Q: What does DFT-r2SCAN give for Ba3Ga2Si3 (Cmcm)?
A: The computed band gap E_g is 0.0 eV.

Q: What does r2SCAN+rVV10 give for rhombohedral ZnIrCa2 (R3m)?
A: The interband imaginary permittivity ε″ at 3 eV is 6.0 and the interband imaginary permittivity ε″ at 5 eV is 2.7.

Q: What does DFT-r2SCAN give for monoclinic Cu3KS2 (C2/m)?
A: The per-atom electron population of the occupied K(3p) states is 6.0, the occupied K 3p band center relative to the valence band maximum is -14.81 eV, the per-atom electron population of the occupied Cu(3d) states is 9.8, the occupied Cu 3d band center relative to the valence band maximum is -2.64 eV, the per-atom electron population of the occupied S(3p) states is 5.1 and the occupied S 3p band center relative to the valence band maximum is -4.23 eV.

Q: What does r2SCAN+rVV10 give for monoclinic AgBr2Cl (Cm)?
A: The computed minimum direct energy gap is 1.04 eV.

Task: estimate the DFT-r2SCAN result for trigonal VTa3C2As2 (P3m1).
Answer: average interband ε₂ between 800 and 2500 nm 33

Task: estimate the DFT-r2SCAN result for orthorhombic SnPd3Te (Pmc2_1).
Answer: average volume per atom 20 Å³/atom

Task: estimate the r2SCAN+rVV10 shifted to the HSE06 gap result for triclinic C18H20MnN4O8 (P-1).
Answer: computed absorption onset relative to the band gap 0.04 eV, photon energy hν at the 10 per micron onset of direct absorption 2.13 eV, α_dir(589 nm) 0.00 per μm and η_max of an ideal 0.5 μm thick solar cell (direct transitions only) 15.6 %

Q: What does DFT-r2SCAN give for tetragonal Be2PtNb2 (P4/mbm)?
A: The interband imaginary permittivity ε″ at 0.5 eV is 53, the interband imaginary permittivity ε″ at 0.75 eV is 44, the interband imaginary permittivity ε″ at 1 eV is 33, the interband imaginary permittivity ε″ at 1.25 eV is 31, the interband imaginary permittivity ε″ at 1.5 eV is 29 and the interband imaginary permittivity ε″ at 2 eV is 28.

Q: What does r2SCAN+rVV10 give for monoclinic Bi2MoS (C2/m)?
A: The interband imaginary permittivity ε″ at 3 eV is 16 and the interband imaginary permittivity ε″ at 5 eV is 8.8.

Task: estimate the r2SCAN+rVV10 result for Bi4GeTe7 (P-3m1).
Answer: bulk modulus B 32 GPa

Task: estimate the DFT-r2SCAN result for the 237Np Mössbauer spectrum of Np2AmO6 (P-3m1).
Answer: Np Mössbauer isomer shift with respect to NpAl2 -9 mm/s

Q: What does r2SCAN+rVV10 give for KSrBi (Pnma)?
A: The average volume per atom is 41 Å³/atom.